Calculated properties

## Sc4ZnS2 (Cmcm, orthorhombic), species: O2
DFT (r2SCAN) results
energy released on O2 uptake: 13.17 eV per molecule
O2 uptake by weight in the first reaction step: 1.8 %

## ZrMo2Al4 (I4/mmm, tetragonal), species: O2
DFT (r2SCAN) results
energy released on O2 uptake: 10.44 eV per molecule
O2 uptake by weight in the first reaction step: 8.2 %

## Sc2Zr3N4 (P-3m1, trigonal), species: O2
DFT (r2SCAN) results
energy released on O2 uptake: 12.03 eV per molecule
O2 uptake by weight in the first reaction step: 1.7 %

## LiRu3Al4 (Im-3m, cubic), species: O2
DFT (r2SCAN) results
energy released on O2 uptake: 11.70 eV per molecule
O2 uptake by weight in the first reaction step: 1.5 %

## TiAuGa2 (P4/mmm, tetragonal), species: O2
DFT (r2SCAN) results
energy released on O2 uptake: 9.23 eV per molecule
O2 uptake by weight in the first reaction step: 3.3 %

## MgPt6Cu (Fm-3m), species: O2
DFT (r2SCAN) results
energy released on O2 uptake: 7.28 eV per molecule
O2 uptake by weight in the first reaction step: 0.5 %

## Co13Ir2 (P-1, triclinic), species: O2
DFT (r2SCAN) results
energy released on O2 uptake: 4.78 eV per molecule
O2 uptake by weight in the first reaction step: 24.1 %

## Lu2RhAl4Si2 (I4/mmm), species: O2
DFT (r2SCAN) results
energy released on O2 uptake: 10.83 eV per molecule
O2 uptake by weight in the first reaction step: 12.2 %

## Li5Sr2Pd5 (Pmmm, orthorhombic), species: O2
DFT (r2SCAN) results
energy released on O2 uptake: 11.51 eV per molecule
O2 uptake by weight in the first reaction step: 1.3 %

## Sr5Bi3 (P6_3/mcm, hexagonal), species: O2
r²SCAN+rVV10 results
energy released on O2 uptake: 11.62 eV per molecule
O2 uptake by weight in the first reaction step: 0.8 %

## ScCuSi (P-62m), species: O2
DFT (r2SCAN) results
energy released on O2 uptake: 11.29 eV per molecule
O2 uptake by weight in the first reaction step: 4.4 %

## La3PtSn3 (C2/m), species: O2
DFT (r2SCAN) results
energy released on O2 uptake: 10.57 eV per molecule
O2 uptake by weight in the first reaction step: 1.3 %

## α-WB, species: O2
DFT (r2SCAN) results
energy released on O2 uptake: 7.52 eV per molecule
O2 uptake by weight in the first reaction step: 6.2 %

## HfZr5N3 (Cmmm, orthorhombic), species: O2
DFT (r2SCAN) results
energy released on O2 uptake: 11.30 eV per molecule
O2 uptake by weight in the first reaction step: 1.1 %

## CaLa12Ni6 (Im-3, cubic), species: O2
DFT (r2SCAN) results
energy released on O2 uptake: 12.87 eV per molecule
O2 uptake by weight in the first reaction step: 0.8 %